Simulation summary

PBEsol on rescaled r2SCAN geometries run on hexagonal NbSi₂ in P6₂22, V_Si–H complex (remark: not checked against measurements) finished: log10 of the vacancy concentration per host atom required to trap 50% of the H at 100 °C = -12.2, log10 of the vacancy concentration per host atom required to trap 50% of the H at 400 °C = -7.0, log10 of the vacancy concentration per host atom required to trap 50% of the H at 800 °C = -4.6
RPBE on rescaled r2SCAN geometries run on TiTaN2 in I41/amd, H trapped at a vacancy of N (remark: not checked against measurements; the real crystal is probably full of vacancies, unlike this ideal one) finished: log10 of the vacancy concentration per host atom required to trap 50% of the H at 100 °C = -33.9, log10 of the vacancy concentration per host atom required to trap 50% of the H at 400 °C = -18.9, log10 of the vacancy concentration per host atom required to trap 50% of the H at 800 °C = -12.0